Crystal	Method	Remark	Reaction barrier measured from the adsorbed reactant [eV]
CH2C(CH2)NC(CH2)N* → CH2C(CH2)N* + CH2CN* on the Ni/Si-terminated NiSi(010) surface (b < a < c)	rev-vdW-DF2	this method missed its lab check; the surface itself rearranges; the barrier may be too low, as DFT didn't follow the whole path	0.69